Simulation summary

1. Si(100)-(2×1), with one H on each dimer atom, reaction Si-H* + Al(OiPr)3 → Si-Al(OiPr)2* + iPrOH (ligand exchange on a hydrogen-ended surface), 1.18 nm² cell: r²SCAN+rVV10 (remark: crowded by its periodic images) change in the cell's outward dipole (at the transition state, from the surface before the step) 0.30 e Å, Hirshfeld charge of the reacting Si atom (at the transition state) -0.01 e, Hirshfeld charge of the reacting H atom (at the transition state) 0.03 e, Hirshfeld charge of the reacting Al atom (at the transition state) 0.49 e, Hirshfeld charge of the reacting O atom (at the transition state) -0.19 e
2. bare GaN(10-10), reaction Si2Cl6 → SiCl3* + SiCl3* (dissociative adsorption; SiCl3 = trichlorosilyl), A_cell = 0.99 nm²: r²SCAN+rVV10 change in the cell's outward dipole (after the step, with any gaseous product gone, from the surface before the step) -0.07 e Å
3. β-Si3N4(0001) with 6.0 NH2 and 6.0 NH per nm², reaction N-SiH2(NEt2)* + NH3 + NH3 → N-SiH2(NH2)* + HNEt2 + NH3 (co-reactant's ligand exchange; following N-H* + SiH2(NEt2)2 → N-SiH2(NEt2)* + HNEt2; the grafted Si is bonded to one NH of the surface), 1.50 nm² cell: r²SCAN+rVV10 change in the cell's outward dipole (after the step, with any gaseous product gone, from the surface before the step) -0.09 e Å
4. amorphous SiO2 with a surface OH density of 4.1 nm⁻², reaction O-H* + O-Ti(C5H5)(NMe2)2* → (O)2Ti(C5H5)(NMe2)* + HNMe2 (later ligand exchange; following O-H* + TiCp(NMe2)3 → O-Ti(C5H5)(NMe2)2* + HNMe2; the grafted Ti is bonded to one O of the surface), A_cell = 1.45 nm²: r²SCAN+rVV10 (remark: one patch of a glass that a learned potential made) change in the cell's outward dipole (after the step, with any gaseous product gone, from the surface before the step) 0.24 e Å
5. Ge(100)-(2×1):H with one H per dimer atom, etch step (*Ge)2GeI2 → the surface without it + GeI2(g) (GeI2 leaving; once the site has reacted with 1 HI), A_cell = 1.28 nm²: r²SCAN+rVV10 change in the cell's outward dipole (after the step, with any gaseous product gone, from the surface before the step) 0.13 e Å
6. unpassivated surface of amorphous Al2O3, etch step PF3(g) → F (on 1 Al) + PF2 (on 1 O) (PF3 breaking its P-F bond), A_cell = 1.11 nm²: r²SCAN+rVV10 (remark: one patch of a glass that a learned potential made) change in the cell's outward dipole (with the products adsorbed, from the surface before the step) -0.16 e Å
7. strained H:Si(001)-2×1 (ε∥ = −3.0%), neutral S atom on Si's site, A_cell = 2.22 nm²: r²SCAN+rVV10 (remark: a carrier lies partly on the slab's underside; a state is metallic, and so sensitive to the k-mesh) change in the cell's outward dipole (with S in the top atomic layer, without that site's H, from the slab with S in the ninth atomic layer) 0.52 e Å